ScZr5N6 in C2/m (at 4 GPa) was studied in PBEsol, where its average DOS within approximately ±0.4 eV of the Fermi level equals 0.280 states/eV per atom.
Within LDA, Ti8FeCo3In4 in P1 (at 12 GPa) is found to have an average DOS within approximately ±0.4 eV of the Fermi level of 0.894 states/eV per atom.
Within vdW-DF2, SnZn2SeS2 in C2/m (on the lattice of SnNi2SeS2) is found to have an average DOS within approximately ±0.4 eV of the Fermi level of 0.162 states/eV per atom.
AlGa5N5As in P3m1 (at 12 GPa) was studied in r2SCAN+rVV10, where its average DOS within approximately ±0.4 eV of the Fermi level equals 0.104 states/eV per atom.
Zr2ScFe2Cu in I4mm (+3.6% biaxial strain in the (110) plane) was studied in GAM, where its average DOS within approximately ±0.4 eV of the Fermi level equals 0.870 states/eV per atom.
Al4NP2Sb in Pm (Pm order with 46% unlike pairs) was studied in AM05, where its average DOS within approximately ±0.4 eV of the Fermi level equals 0.159 states/eV per atom.
Within LAK, W4IrPtNi2Al8 in Fmm2 is found to have an average DOS within approximately ±0.4 eV of the Fermi level of 0.446 states/eV per atom.
Within WC, NaCuZrTe3 in Cmcm is found to have an average DOS within approximately ±0.4 eV of the Fermi level of 0.185 states/eV per atom.
CaAuIn in Pnma (at 3 GPa) was studied in r²SCAN, where its average DOS within approximately ±0.4 eV of the Fermi level equals 0.405 states/eV per atom.
Within r²SCAN, ordered W0.75Mo0.25Si2 in Cmmm (+3.6% biaxial strain in the (010) plane, other dimensions held) is found to have an average DOS within approximately ±0.4 eV of the Fermi level of 0.122 states/eV per atom, a ΔE vs. the undeformed cell of 55.04 meV atom⁻¹ and an avg. in-plane stress (+ = tension) of 16.84 GPa.
Within HSE12s, Hf3NbO8 in Cmmm (+2% uniaxial strain along [001]) (remark: doubtful: a missing or small moment may come from starting with too little spin, or none) is found to have an average DOS within approximately ±0.4 eV of the Fermi level of 0.234 states/eV per atom.
Within HSE06+D3(BJ), Pd3TaTeSe7 in Pm (+2.4% uniaxial strain along [001], other dimensions held) is found to have an average DOS within approximately ±0.4 eV of the Fermi level of 0.299 states/eV per atom, a ΔE vs. the undeformed cell of 3.972 meV atom⁻¹ and an applied uniaxial stress (σ > 0 for tension) of 2.552 GPa.
MgAs4Se8 in C2/m was studied in LDA (remark: doubtful: the cells may differ in a second way, such as a distortion that only some of them made, so their differences needn't come from the stated change), where its average DOS within approximately ±0.4 eV of the Fermi level equals 0.353 states/eV per atom.
Ta3NbAl12 in Im-3m was studied in r²SCAN, where its average DOS within approximately ±0.4 eV of the Fermi level equals 0.491 states/eV per atom.
Within r²SCAN, Fe2NiB in I-4 (+4.5% uniaxial strain along [100]) (remark: doubtful: the cells may differ in a second way, such as a distortion that only some of them made, so their differences needn't come from the stated change) is found to have an average DOS within approximately ±0.4 eV of the Fermi level of 0.666 states/eV per atom, a spin polarization near the Fermi level of -49.45 %, a maximum spin magnetic moment on a single atom of 2.799 μB, a ΔE vs. the undeformed cell of 11.22 meV atom⁻¹ and an applied uniaxial stress (σ > 0 for tension) of 1.666 GPa.
Ti3C2Si in P6_3/mmc was studied in HSEsol, where its average DOS within approximately ±0.4 eV of the Fermi level equals 0.244 states/eV per atom.